First-principles data

Formula	Symmetry	Case	Theory	Average nearest-neighbor outward relaxation at the defect site [Å]	Largest host-atom relaxation distance [Å]
ordered In0.2Ga0.2Al0.6N	Imm2	neutral Al monovacancy (V(Al)) (site 2 of 3), supercell size: 50 atoms	HSE06	0.255	0.265
Zr3Ti2Pt3	P63/mcm	neutral Ti vacancy, 32-atom cell	r²SCAN	-0.062	0.341
Ga6P2AsSb3	P1	neutral Ga monovacancy (V(Ga)) (site 6 of 6), supercell size: 24 atoms	r²SCAN	-0.256	0.360
In3La5	C2/c	neutral In monovacancy (V(In)) (next to 2 In and 8 La), supercell size: 32 atoms	r²SCAN	0.043	0.133
ZnLaSi	P6_3/mmc	neutral La monovacancy (V(La)) (site 2 of 2), supercell size: 36 atoms	r²SCAN	0.023	0.107
calcite-type titanium borate	R-3c	neutral O monovacancy (V(O)), supercell size: 40 atoms	r²SCAN	-0.138	0.138
MgPd9Cu2	P4/mmm	neutral Pd vacancy (site 4 of 4), 48-atom cell	r²SCAN	-0.048	0.102
Pd6TaHf	P6_3/mmc	neutral Hf monovacancy (V(Hf)), supercell size: 48 atoms	r²SCAN	-0.015	0.045
Ti2PbCaO6	Amm2	neutral antisite Ti on the Ca sublattice (Ti(Ca)), supercell size: 40 atoms	PBEsol	-0.086	0.367
CaNiSi3	I4mm	neutral Ni vacancy, 25-atom cell	r²SCAN	-0.013	0.203
Fe3Ti2As2	R3m	neutral Ti monovacancy (V(Ti)) (11-fold site), supercell size: 28 atoms	PBEsol	-0.023	0.086
Mn3Se4Te2	P3m1	neutral Se monovacancy (V(Se)) (site 1 of 4), supercell size: 36 atoms	rVV10	0.188	0.338
Pd4CoFe3	C2/m	neutral antisite Pd on the Co sublattice (Pd(Co)), supercell size: 32 atoms	PBEsol	0.043	0.048
Ti5Te	Cmmm	neutral Ti monovacancy (V(Ti)) (site 2 of 3), supercell size: 36 atoms	r²SCAN	-0.024	0.209
ThCoSb	F-43m	neutral Th vacancy, 48-atom cell	r²SCAN	-0.168	0.168
GaIn5P6	C2	neutral antisite In on the P sublattice (In(P)) (site 1 of 3), supercell size: 36 atoms	r²SCAN	0.164	0.258
ordered Cd0.6Zn0.4S	Imm2	neutral Cd monovacancy (V(Cd)) (site 1 of 2), supercell size: 30 atoms	r²SCAN	-0.131	0.157
Zn2AuTi	Fm-3m	neutral antisite Au on the Zn sublattice (Au(Zn)), supercell size: 32 atoms	r²SCAN	0.069	0.131
Zn4Hg2STe5	Cm	neutral Hg monovacancy (V(Hg)) (next to 1 S and 3 Te), supercell size: 36 atoms	r²SCAN	-0.247	0.373
MgSr8Ba2	P4/mmm	neutral Ba monovacancy (V(Ba)), supercell size: 33 atoms	r²SCAN	-0.040	0.146
Al5N3O3	Pmm2	neutral O monovacancy (V(O)) (2-fold site), supercell size: 44 atoms	HSE06	-0.155	0.184
VNiP	P-62m	neutral V vacancy, 27-atom cell	r²SCAN	-0.014	0.049
In3Sc2YN6	P4/mmm	neutral Y monovacancy (V(Y)), supercell size: 48 atoms	r²SCAN	0.082	0.093
Nb2TiGe2	P4/mbm	neutral Ti monovacancy (V(Ti)), supercell size: 30 atoms	r²SCAN	-0.129	0.134